Compound, Space group, Functional, Remark, Result
CuAl3In2Se8, P-4, PET-OMat-S (machine-learned potential), -, Hill shear modulus 19.68 GPa; Hill Young's modulus EH 49.20 GPa; stiffness matrix element C11 51.17 GPa; stiffness matrix element C12 26.83 GPa; stiffness matrix element C13 23.63 GPa; stiffness matrix element C33 45.56 GPa
Al3 Ni1 Sc2, No. 166, MACE-MPA-0 (machine-learned potential), -, Hill shear modulus 64.49 GPa; Hill Young's modulus EH 161.2 GPa; stiffness matrix element C11 189.1 GPa; stiffness matrix element C12 63.65 GPa; stiffness matrix element C13 64.63 GPa; stiffness matrix element C33 204.2 GPa
Cd1 Cs2 Sb2 Sr1, No. 115, PET-OMAD-S (machine-learned potential), -, Hill shear modulus 9.07 GPa; Hill Young's modulus EH 23.29 GPa; stiffness matrix element C11 31.85 GPa; stiffness matrix element C12 12.35 GPa; stiffness matrix element C13 11.86 GPa; stiffness matrix element C33 26.09 GPa
Ca1 In2 Te4, No. 97, DFT (PBEsol), -, Hill shear modulus 12.93 GPa; Hill Young's modulus EH 33.77 GPa; stiffness matrix element C11 35.32 GPa; stiffness matrix element C12 27.90 GPa; stiffness matrix element C13 16.40 GPa
Al2 Mg1 P2, No. 194, DFT (PBEsol), -, Hill shear modulus 45.39 GPa; Hill Young's modulus EH 113.3 GPa; stiffness matrix element C11 147.9 GPa; stiffness matrix element C12 41.27 GPa; stiffness matrix element C13 37.43 GPa; stiffness matrix element C33 146.6 GPa
Al1 Ba3 Ge1 Sn2, No. 44, PET-MAD-S 1.6 (machine-learned potential), -, Hill shear modulus 21.37 GPa; Hill Young's modulus EH 53.04 GPa; Poisson's ratio (Voigt–Reuss–Hill average) 0.241; polycrystalline P-wave velocity 3.513 km s⁻¹; shear sound speed (polycrystalline) 2.052 km s⁻¹; Debye temperature (elastic) 207.1 K
Ge1 Ir2 Si1 Sr1, No. 107, MACE-MPA-0 (machine-learned potential), -, Hill shear modulus 59.73 GPa; Hill Young's modulus EH 145.2 GPa; stiffness matrix element C11 212.4 GPa; stiffness matrix element C12 70.22 GPa; stiffness matrix element C13 47.48 GPa; stiffness matrix element C33 89.53 GPa
As1 Nb5, No. 65, PET-OMat-S (machine-learned potential), -, Hill shear modulus 33.11 GPa; Hill Young's modulus EH 93.11 GPa; Poisson's ratio (Voigt–Reuss–Hill average) 0.406; polycrystalline P-wave velocity 4.988 km s⁻¹; shear sound speed (polycrystalline) 1.984 km s⁻¹; Debye temperature (elastic) 256.6 K
Mo1 N3 Ti1 Zr1, No. 107, MACE-MPA-0 (machine-learned potential), -, Hill shear modulus 101.8 GPa; Hill Young's modulus EH 268.9 GPa; stiffness matrix element C11 443.0 GPa; stiffness matrix element C12 253.4 GPa; stiffness matrix element C13 149.1 GPa; stiffness matrix element C33 324.8 GPa
Ag3 Ti2, No. 63, PET-OMat-S (machine-learned potential), -, Hill shear modulus 35.77 GPa; Hill Young's modulus EH 96.45 GPa; Poisson's ratio (Voigt–Reuss–Hill average) 0.348; polycrystalline P-wave velocity 4.362 km s⁻¹; shear sound speed (polycrystalline) 2.106 km s⁻¹; Debye temperature (elastic) 272.6 K
Au4 Fe1 Pd1 Sb1, No. 123, MACE-MPA-0 (machine-learned potential), not the ground state, Hill shear modulus 24.00 GPa; Hill Young's modulus EH 66.53 GPa; stiffness matrix element C11 124.2 GPa; stiffness matrix element C12 78.31 GPa; stiffness matrix element C13 87.44 GPa; stiffness matrix element C33 120.5 GPa
Al2 Be1 N4 Si1, No. 121, DFT (r2SCAN), -, Hill shear modulus 149.6 GPa; Hill Young's modulus EH 365.9 GPa; stiffness matrix element C11 333.5 GPa; stiffness matrix element C12 155.5 GPa; stiffness matrix element C13 161.3 GPa
Nb3SbC, Cmcm, PET-OMat-S (machine-learned potential), -, Hill shear modulus 64.95 GPa; Hill Young's modulus EH 171.7 GPa; Poisson's ratio (Voigt–Reuss–Hill average) 0.321; polycrystalline P-wave velocity 5.482 km s⁻¹; shear sound speed (polycrystalline) 2.813 km s⁻¹; Debye temperature (elastic) 367.0 K
NiZnAs, F-43m, PET-OMat-S (machine-learned potential), -, Hill shear modulus 32.61 GPa; Hill Young's modulus EH 89.04 GPa; stiffness matrix element C11 142.8 GPa; stiffness matrix element C12 93.69 GPa; stiffness matrix element C44 39.43 GPa; Poisson's ratio (Voigt–Reuss–Hill average) 0.365
Co4 P1 Si3 Y2, No. 99, PET-OMat-S (machine-learned potential), -, Hill shear modulus 92.63 GPa; Hill Young's modulus EH 229.4 GPa; stiffness matrix element C11 250.6 GPa; stiffness matrix element C12 79.16 GPa; stiffness matrix element C13 103.1 GPa; stiffness matrix element C33 243.2 GPa
Pt4Co4Ge, I4/mmm, SevenNet-0 (machine-learned potential), -, Hill shear modulus 47.59 GPa; Hill Young's modulus EH 132.4 GPa; stiffness matrix element C11 293.3 GPa; stiffness matrix element C12 139.8 GPa; stiffness matrix element C13 175.3 GPa; stiffness matrix element C33 261.0 GPa